DFT results

SrZn<sub>2</sub>GaSi (I4mm) was studied in optB86b-vdW (remark: doubtful: it includes the strain energy of another functional's geometry), where its heat of formation equals -0.38 eV/atom. Within r2SCAN+rVV10, SnCdTe<sub>2</sub> (P3m1) (-1.5% biaxial strain in the (0001) plane) is found to have a unit cell dimension a of 4.418 Å, a unit cell dimension c of 17.13 Å, a volumetric mass density of 5.578 g/cc, a mean nearest-neighbour distance of 2.825 Å, a min. Te–1NN distance of 2.713 Å and a largest Te–ligand distance in the first coordination shell of 2.968 Å. Within HSE, Mg<sub>5</sub>Zr<sub>3</sub> (I4/mmm) is found to have a calculated energy band gap of 0.00 eV. Within r²SCAN, ordered CaCuAs<sub>0.5</sub>Sb<sub>0.5</sub> (P-6m2) (+2.4% biaxial strain in the (10-10) plane, other dimensions held) is found to have a density of states within about 0.2 eV of the Fermi energy of 0.123 states/eV per atom, a strain energy E<sub>s</sub> of 10.69 meV per atom and a half-trace of the in-plane stress tensor (compression negative) of 3.124 GPa. Within HSE06+D3(BJ), CuZnCl3 (Cmc21) is found to have a heat of formation of -1.01 eV/atom. Within PET-MAD-S 1.6 (machine-learned potential), TaVMoRu (P4mm) (+1.5% biaxial strain in the (100) plane) is found to have a cell volume per atom of 15.4 Å³ per atom. TiVMo2O6 (R3) was studied in SOGGA (remark: doubtful: it includes the strain energy of another functional's geometry), where its heat of formation equals -2.05 eV/atom. CuAuIn (Imma) was studied in rVV10, where its density of states within about 0.2 eV of the Fermi energy equals 0.273 states/eV per atom. BaCu2TiS3Se (P1) was studied in GGA-PBEsol, where its calculated energy band gap equals 0.86 eV. Within DFT-LDA, half-Heusler NbRuSb is found to have a cell volume per atom of 18.7 Å³ per atom. Within GGA-PBEsol, Sc<sub>2</sub>Co<sub>2</sub>MnCuGe<sub>4</sub> (C222) is found to have a cell volume per atom of 14.8 Å³ per atom. TaIrSi (F-43m) (-3% uniaxial strain along [111]) was studied in BEEF-vdW, where its strain energy E<sub>s</sub> equals 13.85 meV per atom and its tension-positive uniaxial stress equals -8.407 GPa. ZnCo2In (P4/mmm) was studied in GGA-PBEsol (remark: without LO-TO splitting), where its highest-frequency Γ mode without LO–TO splitting equals 281 1/cm. Ge2Sn3Si2C (Amm2) was studied in GGA-PBEsol, where its heat of formation equals 0.49 eV/atom. CoAu<sub>2</sub>AgIn (P3m1) was studied in r²SCAN, where its density of states within about 0.2 eV of the Fermi energy equals 0.370 states/eV per atom, its spin polarization near the Fermi level equals -23.01 % and its largest local magnetic moment (spin contribution) equals 1.978 μB. Within GGA-PBEsol, LaZn<sub>3</sub> (Pmmn) is found to have a bulk elastic modulus of 69 GPa.